Simulation summary

- Se6 Sn2 V1 (space group C2/m), uniaxial strain ∥ [010]: +3%: rev-vdW-DF2 volume 24.3 Å³ per atom
- C2HI5 (space group Pnma), at p = 1.5 GPa: rVV10 volume 28.5 Å³ per atom